DFT results

Within DFT-r2SCAN, tetragonal lithium tellurate (P4_122) is found to have a B0 of 75 GPa. Within DFT-r2SCAN, trigonal Rh2PtGa2 (P-3m1) is found to have a Ga 4p electron count per atom (filled states) of 2.1 and a gallium 4p band centre (filled states only, Fermi level at zero) of -3.75 eV. tetragonal Tl4PbSe3 (P4/ncc) was studied in r2SCAN+rVV10, where its V/N equals 28.8 Å³ per atom. Within DFT-r2SCAN, Ni13Al2 (P-1) is found to have a Ni 3d PDOS at EF (states/eV/Ni atom) of 1.03 and an Al 3p PDOS at EF (states/eV/Al atom) of 0.20.